When the Hf-Ti-Sn compound Hf5TiSn2 in I4/mmm, tetragonal is calculated with r2SCAN+SOC, the DOS near EF (about ±0.4 eV) is 1.005 states/eV per atom. When the francium thallium indium chloride Fr2TlInCl6 in Fm-3m, cubic is calculated with PET-MAD-S 1.6+D3(BJ) (machine-learned potential) (remark: without LO-TO splitting), the ω_max(Γ) is 271 cm^-1. We ran HISS on the barium palladium germanide BaPdGe3 in I4mm, tetragonal (uniaxial [110] strain of -3%) and found that its calculated band-gap energy is 0.00 eV. We ran optB88-vdW on Hf2GaZn3 in R-3m and found that its DOS near EF (about ±0.2 eV) is 0.822 states/eV per atom. We ran r2SCAN on Ag4Ga2SiSnSr2 in C2, monoclinic (remark: doubtful: the cell and its end members may not have kept one structure) and found that its formation energy referenced to the Imm2 phases of SrAg2GaSn and SrAg2GaSi is -3.264 meV/atom. We ran LDA on CrPt2Pd in P4/mmm and found that its magnetization M is 0.64 μ_B/atom. When the hafnium zirconium indium carbide Hf3ZrIn2C2 in P3m1, trigonal is calculated with SCAN (remark: doubtful: it includes the strain energy of another functional's geometry), the formation energy per atom is -0.85 eV atom⁻¹. When the Mg-Zr-Cu compound Mg3ZrCu4 in Im-3m, cubic is calculated with PET-OMat-S (machine-learned potential), the min. optical phonon freq. at Γ (imag. as negative) is -35.73 cm^-1.